Simulation summary

cubic In2O3, W_{In}-V_{In}, charge +1, spin 1/2, on the In site with 6 O at a mean 2.18 Å and the In site with 6 O at a mean 2.19 Å, about C1 symmetry, nucleus: In with 6 O at 2.13 to 2.22 Å, 4.15 Å from the atom with the most spin
functional: r2SCAN on HSE06 geometries
remark: this charge is never the stable one
quadrupole coupling eQVzz/h of ¹¹⁵In: 156 MHz
net spin on the atom (in its Voronoi cell): 0.000 electrons